formula, system, functional, E_strain [meV atom⁻¹], applied uniaxial stress (σ > 0 for tension) [GPa]
β-Si3N4, "uniaxial [0001] strain of +2%, laterally clamped", GGA-PBEsol, 6.695, 10.06